## KAgZnSeS (space group P-1)
DD-r2SCANH results
calculated E$_g$ (direct): 3.243 eV